First-principles data

We ran r2SCANh on CuZn2GaSe4 (space group Pmn21) and found that its energy of formation is -0.76 eV/atom.
When (S$_{2}$IF$_{2}$)(BF$_{4}$) (space group P1, #1) is calculated with r2SCAN+D3, the energy of formation is -1.83 eV/atom.
Experiment gives ZnTe (zincblende (B3), F-43m) a formation enthalpy of -120 kJ/mol (298 K). We ran PBE on B1 zinc telluride and found that its energy of formation is -0.17 eV/atom.
We ran r2SCAN on BaAl2Te4 (space group P4/nbm) and found that its energy of formation is -1.08 eV/atom.
When Ti$_{2}$GeC MAX phase (space group P6$_{3}$/mmc, #194) is calculated with r2SCAN, the energy of formation is -0.89 eV/atom.
When KSi2O4(OH) (space group P212121) is calculated with r2SCAN+rVV10, the energy of formation is -2.61 eV/atom.
We ran r2SCAN+rVV10 on AcF3 (space group P63/m) and found that its energy of formation is -4.53 eV/atom.
We ran r2SCAN on Cs3AuS2 (space group R-3c) and found that its energy of formation is -1.13 eV/atom.
When NaSrFeF$_{6}$ (space group P2$_{1}$2$_{1}$2$_{1}$, #19) is calculated with r2SCAN+U, the energy of formation is -3.28 eV/atom.
When TmMnGe (space group Pnma, #62) is calculated with r2SCAN, the energy of formation is -0.71 eV/atom.
Measurements on AuCl (I41/amd) find a formation enthalpy of -35.2 kJ/mol (298 K). When gold(I) chloride (AuCl) (space group I4$_{1}$/amd, #141) is calculated with r2SCAN, the energy of formation is -0.32 eV/atom.
When PuNi4Cd (space group F-43m) is calculated with r2SCAN, the energy of formation is -0.22 eV/atom.
We ran r2SCAN+rVV10 on arsenopyrite-type RuSbTe (space group P2$_{1}$/c, #14) and found that its energy of formation is -0.37 eV/atom.
When Lu3Ir7B2 (space group R-3m) is calculated with r2SCAN, the energy of formation is -0.79 eV/atom.
We ran PBE on CrSCl (space group P1) and found that its energy of formation is -0.90 eV/atom.
When Li$_{4}$Pt$_{2}$PbSi (space group I$\bar{4}$2d, #122) (nonmagnetic calculation) is calculated with r2SCAN, the energy of formation is -0.63 eV/atom.